{"formula": "h-BN", "case": "Ce_B", "xc": "DD-RSH-CAM", "remark": "not checked against measurements", "most positive stable charge [e]": 1, "lowest stable defect charge state [e]": -2}
{"formula": "zinc-blende AlP", "case": "Ge_P", "xc": "DD-RSH-CAM", "remark": "this method missed its lab check", "most positive stable charge [e]": 1, "lowest stable defect charge state [e]": -1}
{"formula": "4H-SiC", "case": "Ca_C, Wyckoff 2b site, 4-fold coordinated by Si, mean neighbour distance 1.88 Å", "xc": "r2SCAN with HSE06 band edges", "remark": "a further charge may be stable", "most positive stable charge [e]": 4}
{"formula": "GaSb-I", "case": "N_i", "xc": "r2SCAN+rVV10 with HSE06 band edges", "remark": "a further charge may be stable; a lower state may be missing", "most positive stable charge [e]": 0.00, "lowest stable defect charge state [e]": -1}
{"formula": "Ta3N5", "sg": "Cmcm", "case": "Ru on Ta's site, on the 8f site with 6 N neighbours at a mean 2.09 Å", "xc": "HSE06", "remark": "a further charge may be stable", "most positive stable charge [e]": 3, "lowest stable defect charge state [e]": -2}
{"formula": "2H-MoTe2", "sg": "P6_3/mmc", "case": "N_Te", "xc": "DD-RSH-CAM", "remark": "this method missed its lab check", "most positive stable charge [e]": 0.00, "lowest stable defect charge state [e]": -1}
{"formula": "In3AlAs4", "sg": "P-43m", "case": "interstitial B, an ordered alloy", "xc": "HSE06", "remark": "a charge may not be stable; a lower state may be missing; this method missed its lab check", "most positive stable charge [e]": 3}
{"formula": "YAG (Y3Al5O12)", "sg": "Ia-3d", "case": "Mg on Y's site", "xc": "r2SCAN with HSE06 band edges", "remark": "a further charge may be stable; this method missed its lab check", "most positive stable charge [e]": 1, "lowest stable defect charge state [e]": -1}
{"formula": "alpha-GeTe", "case": "Ag_i", "xc": "r2SCAN+rVV10 with HSE06 band edges", "remark": "a lower state may be missing; this method missed its lab check", "most positive stable charge [e]": 1, "lowest stable defect charge state [e]": -1}
{"formula": "wurtzite ZnO", "sg": "P63mc", "case": "interstitial Mg", "xc": "HSE06", "remark": "a further charge may be stable; a lower state may be missing; this method missed its lab check", "most positive stable charge [e]": 2, "lowest stable defect charge state [e]": 0.00}
{"formula": "O2 Zr1", "sg": "P4_2/nmc", "case": "Cu_i", "xc": "HSE06", "remark": "a further charge may be stable; a lower state may be missing; this method missed its lab check", "most positive stable charge [e]": 3, "lowest stable defect charge state [e]": -1}
{"formula": "AlSb", "sg": "F-43m", "case": "interstitial Cu", "xc": "HSE06", "remark": "a lower state may be missing; a further charge may be stable; this method missed its lab check", "most positive stable charge [e]": 1}